First-principles data

compound; space group; case; method; remark; result
surface reaction CCCHO_ads → CHCC_ads + O_ads on single-crystal Mo(111); -; -; rev-vdW-DF2; -; "C-O bond length in the transition state (breaking bond) 1.96 Å; modulus of the imaginary harmonic frequency of the transition structure on a rigid slab 422 1/cm; net atomic Bader charges summed over the adsorbate in the transition state -2.48 e; zero-point vibrational energy correction to the forward reaction barrier -0.06 eV"
interstitial H in amorphous In-Ga-Zn oxide (In:Ga:Zn = 3:1:1); -; 168-atom sample no. 3; HSE06 (relaxed in HSE06); "a learned potential made the glass; not checked against measurements; the RPA puts such levels lower in energy"; "level depth EC − ε(+1/-1) with each charge at its own most stable site (charge -1 limited to the hydride form) -1.23 eV; CTL (+1/-1) depth from the CBM, most stable site at each charge -0.70 eV"
Hf2Si2O5N2 in non-crystalline form; -; reaction Si-O + HF → Si-F + H-O of one molecule with one Si-O bond, minimum encountered when sampling such bonds; r²SCAN on r²SCAN+rVV10 geometries; "barely checked against measurements; a learned potential made the glass; probably about 0.2 eV too low, to judge by coupled cluster on molecules; the search is unsure in glasses with a metal; the molecule may have easier ways to react; the attacked bond doesn't fully break"; transition state energy ETS (referenced to the free gas and pristine glass) -0.33 eV
Al adatom on Al-terminated D023 Al3Zr(112); -; unreconstructed surface, lowest-energy termination; DFT (PBEsol); not checked against measurements; effective formation energy (stoichiometric bulk reference, 300 °C) 0.52 eV
YAl3N4; Cm; Ru on Y's site, an ordered alloy; DD-RSH-CAM; less sure for a partly filled d or f shell; "(2+/1+) double donor level above the valence band 1.45 eV; (2+/1+) double donor level below the conduction band 2.82 eV; (1+/0) donor level above the valence band 2.53 eV; donor ionization energy (1+/0) 1.74 eV; acceptor ionization energy (0/1-) 3.21 eV; (0/1-) acceptor level below the conduction band 1.05 eV"
hydroxylated α-cristobalite SiO2(101) with 4.9 single silanols per nm²; -; "reaction O-GaEt2* + NH3 → O-GaEt(NH2)* + C2H6 (co-reactant's ligand exchange; following O-H* + GaEt3 → O-GaEt2* + C2H6; the grafted Ga is bonded to one O and one OH of the surface), 1.63 nm² surface cell"; r²SCAN+rVV10; -; "TS distance between the Ga and N atoms that become bonded 1.99 Å; TS distance between the H and O atoms that become bonded 1.69 Å; TS distance between the H and C atoms that become bonded 1.32 Å; transition-state interatomic distance of the N–H bond broken in the reaction 1.05 Å; transition-state interatomic distance of the O–H bond broken in the reaction 1.35 Å; transition-state interatomic distance of the Ga–C bond broken in the reaction 2.19 Å"
the gas-phase dissociation VO2Br → VOBr + O; -; -; ωB97M-V//ωB97X-D3(BJ); "not checked against measurements; unsure, as CCSD(T) disagrees"; D_0 4.91 eV
polar Pca2₁ phase of HfO2 with 6.25 cat.% Lu and compensating vacancies on 1.56% of O sites; -; unstressed, a single quasi-random Hf30Lu2O63 supercell, uniform P reversal in which polar and spacer layers trade places; DFT-LDA; not checked against measurements; "energy of the switched state referenced to the as-built state, dopants staying on the same sites 15.4 meV per formula unit; spontaneous polarisation along c, taken as half the switched charge 52.2 μC/cm²"
the reaction SiN* → N* + Si* on Al/Rh-terminated RhAl(110); -; -; r²SCAN+rVV10//rev-vdW-DF2; "the same calculation in rev-vdW-DF2 missed its lab check; only an estimate, as no saddle converged"; activation energy from the adsorbed reactant 1.17 eV
one Ta-for-Si substitution 4.1 Å deep in NbSi2(10-12) with Si termination; -; -; BEEF-vdW on rescaled rev-vdW-DF2 geometries; the same calculation in rev-vdW-DF2 missed its lab check on pure metals; substitutional energy of Ta at the Si site (μ_Ta and μ_Si from the pure solids) 1.81 eV
zircon-type hafnium orthosilicate; -; Vac_Si defect, charge 0, spin 1, about C1 symmetry, nucleus: Hf with 8 O at 1.97 to 2.36 Å, 4.19 Å from the atom with the most spin; HSE06 hybrid DFT; "a lower, rearranged state exists; the state is in doubt; the isotropic part lacks core polarization"; "¹⁷⁷Hf principal hyperfine coupling constant (smallest in magnitude) 5.46 MHz; hafnium-177 hyperfine interaction tensor eigenvalue with the middle absolute value 5.51 MHz; largest-magnitude principal value of the ¹⁷⁷Hf hyperfine tensor 7.39 MHz"
aqueous conversion of [Zn(CH2N5)2(H2O)4] (octahedral, singlet, ligand bound by 2 ring N) to [Zn(CH2N5)2(H2O)3] (trigonal bipyramidal, singlet, ligand bound by 2 ring N); -; "balanced by liquid water; ligand, in any protonation state: 5-aminotetrazolate"; LC-ωPBE-D3(BJ)/SMD//B3LYP-D4 with no outer waters; not checked against measurements; ΔG⦵ at 25 °C -10.0 kJ mol⁻¹
S on the Al site at the (112)[1-10] symmetric tilt grain boundary in θ-CuAl2; -; one segregated atom for every 0.83 nm² of boundary; r2SCAN meta-GGA; "not checked against measurements; the fracture surfaces are metastable"; "Rice-Wang change in work of separation per solute atom, solute left in its as-cleaved position (negative if embrittling) -1.47 eV; Δ(2γ_int), solute left at its as-cleaved site -0.28 J m⁻²; energy to transfer the solute from a substitutional site in bulk CuAl2 to the free-surface site where cleavage leaves it -1.90 eV"
the gas-phase oxidative addition Ru(C6H6) + NH3 → RuH(C6H6)(NH2); -; -; ωB97M-V//ωB97X-D3(BJ) (ωB97X-V for some structures); -; "Eckart transmission coefficient κ at 100 °C (highest TS, triplet pathway) 2.4; Eckart transmission coefficient κ at 200 °C (highest TS, triplet pathway) 1.7; Eckart transmission coefficient κ at 300 °C (highest TS, triplet pathway) 1.5; Eckart transmission coefficient κ at 400 °C (highest TS, triplet pathway) 1.3"
O2_i molecule in a-In-Ga-Zn-O at an In:Ga:Zn atomic ratio of 2:1:1; -; void-edge site that at charge 0 holds triplet O2 bound end-on to In, O–In = 2.43 Å, distal O not bonded to a metal; HSE06 hybrid DFT; "a learned potential made the glass; not checked against measurements, and a related check on crystals missed; one site in one model"; correlation energy U including structural relaxation 0.58 eV
polar orthorhombic (Pca21) HfO2 with La on 12.5% of the cation sites and Ta on 12.5% of the cation sites; -; stress-free, one quasi-random Hf24La4Ta4O64 cell; DFT-LDA; "not checked against measurements; the polar phase is strongly distorted"; theoretical energy band gap (counting any defect levels) 3.48 eV